1. methyl-terminated amorphous SiO₂ with residual OH (2.8 Si-CH₃ and 1.4 OH per nm²), a model of SiOCH, reaction O-H* + Ru(acac)2(CO)2 → O-Ru(acac)(CO)2* + Hacac (Ru(acac)2(CO)2 = bis(acetylacetonato)dicarbonylruthenium) at a full inhibitor layer of acetic acid (bound by AcOH + OH* → C2H3O2* + H2O; 0.7 per nm²), at a gas pressure of 10 Pa, in a 1.45 nm² simulation cell: transition-state theory on r²SCAN+rVV10 (remark: not checked against measurements; crowded by its periodic images; from a constrained structure, not a true saddle; one patch of a glass that a learned potential made; the slab may have a lower form; the top may be a constrained point on the way into the layer; with estimated vibrations) log10 of the net rate per site in s⁻¹, ignoring competing reactions (150 °C) -16.1, log10 of the net rate per site in s⁻¹, ignoring competing reactions (250 °C) -13.6, log10 of the net rate per site in s⁻¹, ignoring competing reactions (350 °C) -11.9
2. hydroxylated monoclinic ZrO2(-111), with 4.5 bridging OH per nm², reaction Zr(NMe2)4 → Zr(NMe2)3* + NMe2* (Zr(NMe2)4 = tetrakis(dimethylamido)zirconium) at a full inhibitor layer of aniline (bound by aniline + OH* → C6H6N* + H2O; 2.3 per nm²), less one molecule per cell,, 1.33 nm² cell, gas at 10 Pa: transition-state theory on optB88-vdW//r²SCAN+rVV10 (remark: not checked against measurements; other bonds change too; the product can fall back, so it assumes a further step that takes 1 s; with estimated vibrations) log10 of the net rate per site in s⁻¹, ignoring competing reactions (150 °C) 4.2, log10 of the net rate per site in s⁻¹, ignoring competing reactions (250 °C) 3.8, log10 of the net rate per site in s⁻¹, ignoring competing reactions (350 °C) 0.0
3. clean Cu(111), reaction [C6H5N]H* + HfCp(OMe)3 → [C6H5N]Hf(C5H5)(OMe)2* + MeOH (HfCp(OMe)3 = (cyclopentadienyl)trimethoxohafnium) at a full inhibitor layer of aniline (bound by aniline → C6H6N* + ½ H2; 5.4 per nm²), less one molecule per cell,, at a gas pressure of 10 Pa, in a 1.48 nm² simulation cell: transition-state theory on optB88-vdW//r²SCAN+rVV10 (remark: not checked against measurements; with estimated vibrations) log10 of the net rate per site in s⁻¹, ignoring competing reactions (150 °C) -30.1, log10 of the net rate per site in s⁻¹, ignoring competing reactions (250 °C) -24.5, log10 of the net rate per site in s⁻¹, ignoring competing reactions (350 °C) -21.0
4. clean W(110), reaction MoCl5 → MoCl4* + Cl* at a full inhibitor layer of acetone (bound by acetone → C3H5O* + ½ H2; 4.7 per nm²), at a gas pressure of 10 Pa, in a 1.48 nm² simulation cell: transition-state theory on optB88-vdW//r²SCAN+rVV10 (remark: not checked against measurements; a product has no bond to the surface, and might desorb; an unconfirmed saddle; each molecule is taken to wait as the bound ion; the adsorbed precursor is ionized, so this holds only at about one per cell; the inhibitors move aside, over an unknown barrier; the product can fall back, so it assumes a further step that takes 1 s; with estimated vibrations) log10 of the net rate per site in s⁻¹, ignoring competing reactions (250 °C) -4.6, log10 of the net rate per site in s⁻¹, ignoring competing reactions (400 °C) -4.5, log10 of the net rate per site in s⁻¹, ignoring competing reactions (550 °C) -6.1